| crystal | space group | functional | ΔE$_{f}$ [eV/atom] |
|---|---|---|---|
| orthorhombic Ag$_{2}$PtO$_{2}$ | Immm, #71 | HSE06+D3 | -0.14 |